Calculated properties

Task: estimate the DD-RSH-CAM result for a substitutional Sc impurity at the Al site in ordered Ga0.125Al0.875N [#8] (ordered compound, not a random alloy, Wyckoff site 2a, 4 × N at d_avg = 1.90 Å).
Answer: d_min(Sc–N), q = +1 2.01 angstrom, Δr(Sc) from the lattice site, q = +1 0.09 angstrom, d_min(Sc–N), q = 0 2.03 angstrom and Δr(Sc) from the lattice site, q = 0 0.05 angstrom